Simulation summary

rock-salt CrN in Fm-3m by PBE (remark: not the ground state) => elastic-constant Debye temperature T_D 648.8 K
CrCs2O13V4 in Cm by r2SCAN => total magnetic moment per atom 0.10 Bohr magnetons per atom